At the hybrid DFT (HSE06) level, lanthanum(III) tungstate (No. 60) shows a formation enthalpy of -2.7 eV/atom. Experimentally, La2W3O12 (C2/c) has a formation enthalpy of -4540 kJ/mol.
According to DFT (r2SCAN), Zn5OS4 (No. 1) has a formation enthalpy of -1.1 eV/atom.
According to DFT (r2SCAN), Mn4Al3Sn (P4/nmm) has a formation enthalpy of -0.1 eV/atom.
At the DFT (r2SCAN) level, Sc6SeS5 (No. 12) shows a formation enthalpy of -2.1 eV/atom.
At the DFT (r2SCAN) level, Pt2RhNi (No. 123) shows a formation enthalpy of -0.1 eV/atom.
At the DFT (r2SCAN) level, Ga4ScN5 (No. 36) shows a formation enthalpy of -0.9 eV/atom.
At the hybrid DFT (HSE06) level, lanthanum lutetium oxide (No. 73) shows a formation enthalpy of -3.6 eV/atom.
At the hybrid DFT (HSE06) level, La11AgNb4O28 (Pm) shows a formation enthalpy of -3.2 eV/atom.
At the DFT (r2SCAN) level, V3TlO8 (No. 11) shows a formation enthalpy of -2.3 eV/atom.
According to DFT (r2SCAN), W2Rb3Si2N8 (No. 115) has a formation enthalpy of -0.8 eV/atom.
According to DFT (r2SCAN), CoPtN (P4/mmm) has a formation enthalpy of 0.3 eV/atom.
At the rev-vdW-DF2 level, Y3C (No. 71) shows a formation enthalpy of -0.2 eV/atom.